Computed values

Formula & Space group & Case & Theory & Remark & Change in cell volume [%] \\
\hline
Ir$_5$Pt$_3$ & P4/mmm & external pressure of 5 GPa & r²SCAN & - & -1.451 \\
Sc$_2$In$_2$AlN$_5$ & R-3m & external pressure of 1.5 GPa & r²SCAN & - & -0.694 \\
Ta$_4$Nb$_4$NiPd$_3$ & I4mm & external pressure of 1.5 GPa & r²SCAN & - & -0.735 \\
Al2AsSb & P3m1 & at 0.5 GPa & r²SCAN & - & -0.773 \\
WSTe & R3m & external pressure of 0.5 GPa & rev-vdW-DF2 & - & -1.113 \\
Al$_2$PSb & P3m1 & external pressure of 1 GPa & r²SCAN & - & -1.409 \\
Hg$_3$SSe$_2$ & P3m1 & external pressure of 2 GPa & r²SCAN & - & -3.461 \\
Zn$_2$SnSe$_4$ & I-4 & external pressure of 3 GPa & r²SCAN & - & -6.265 \\
NiCo$_2$SiGe & P-6m2 & external pressure of 12 GPa & r²SCAN & - & -5.120 \\
tetragonal Ba2AgCuTe2F2 & P-4m2 & under 1 GPa & r²SCAN & - & -1.990 \\
zinc silicon nitride (ZnSiN$_2$) & R-3m & external pressure of 8 GPa & PBEsol & - & -2.940 \\
InGa$_2$P$_2$As & I-4m2 & external pressure of 1.5 GPa & r²SCAN & - & -1.853 \\
B3N2P & I-4m2 & at 6 GPa & r²SCAN & - & -2.072 \\
B$_3$PAsSb & P3m1 & external pressure of 2 GPa & r²SCAN & - & -1.454 \\
VAu & P4/nmm & external pressure of 4 GPa & r²SCAN & - & -2.133 \\
LuScTi$_4$Co$_6$ & I4/mmm & external pressure of 5 GPa & r²SCAN & - & -3.348 \\
KLiSe & P4/nmm & external pressure of 1.5 GPa & PBEsol & - & -4.954 \\
VMo$_2$CrO$_6$ & R3 & external pressure of 6 GPa & r²SCAN & - & -2.146 \\
zinc blende copper(I) iodide & - & external pressure of 2 GPa & PBEsol & doubtful & -4.068 \\
lanthanum lutetium oxide (LaLuO$_3$) & P3m1 & external pressure of 12 GPa & PBEsol & - & -7.483 \\
Zr$_3$PtSe$_8$ & P-3m1 & external pressure of 3 GPa & r2SCAN+D3(BJ) & - & -6.931 \\
TiSi$_2$C$_3$ & P3m1 & external pressure of 10 GPa & r²SCAN & - & -4.423 \\
Ga4PAsSb2 & R3m & at 4.5 GPa & r²SCAN & - & -6.042 \\
Mg2Cd4S3Se3 & P3m1 & at 4.5 GPa & r²SCAN & - & -6.816 \\
Pb2SnBr6 & R-3m & at 2 GPa & r2SCAN+rVV10 & - & -8.317 \\
Hf$_2$TiSiO$_8$ & I-4m2 & external pressure of 3 GPa & r²SCAN & - & -1.302 \\
Ga$_3$PSb$_2$ & I-4m2 & external pressure of 1 GPa & r²SCAN & - & -1.550 \\
GaB$_2$P$_2$Sb & P3m1 & external pressure of 5 GPa & r²SCAN & - & -4.132 \\
AlBAs$_2$ & R3m & external pressure of 5 GPa & r²SCAN & - & -4.778 \\
In$_3$Al$_3$NP$_5$ & P3m1 & external pressure of 1.5 GPa & r²SCAN & - & -1.684 \\
BaZrN$_2$ & P4/nmm & external pressure of 12 GPa & r²SCAN & - & -8.889 \\
Y2AsN & P4/mmm & at 5 GPa & r²SCAN & - & -4.310 \\